{"compound": "the fcc Ir(111) / 6.9 O atoms per nm² / fcc Ir(111) junction", "system": "listed from the bottom up, close-packed rows parallel, the two leads aligned", "method": "DFT (r2SCAN)", "remark": "this method missed its lab check; an idealized interface", "work of separation at the weakest cut [J/m²]": 2.76}
{"compound": "aqueous cleavage of the Si-Si bond of SiH(OSiH3)2-SiH3 (a cluster model of silicon's native oxide) by F⁻", "system": "3 added explicit waters, c(etchant) = 1 mol/L, along the associative path", "method": "DLPNO-CCSD(T)/CBS//B3LYP-D4 plus ωB97M-V/SMD solvation", "remark": "this method missed its lab check; no saddle was found, so a constrained structure stands in for it", "G_rel of the second TS (Si–Si bond rupture, 25 °C, zero at the isolated reactants) [kJ/mol]": 56.2}
{"compound": "gas-phase dissociative electron attachment e⁻ + La(iPrCp) → La + iPrCp⁻", "method": "ωB97M-V//ωB97X-D3(BJ)", "remark": "not checked against measurements; a ground state's spin is unsure; spin-contaminated; an atom's spin-orbit lowering may be too small", "minimum energy thermochemically required for the reaction at 0 K [eV]": 2.32}
{"compound": "formation of cyclo[CCH₂CH₂CHCHCH₂CHCH]* and H* from cyclo[CH₂CH₂CHCHCH₂CHCHCH]* on the Rh(211) facet", "method": "harmonic transition-state theory on optB88-vdW//rev-vdW-DF2", "remark": "the same calculation in rev-vdW-DF2 missed its lab check on barriers", "log10 kf(200 °C) in s⁻¹": 8.9, "log10 kf(300 °C) in s⁻¹": 9.6, "log10 kf(400 °C) in s⁻¹": 10.1, "log10 of the site-normalized backward rate constant in s⁻¹ at unit coverages, 300 °C": 7.0}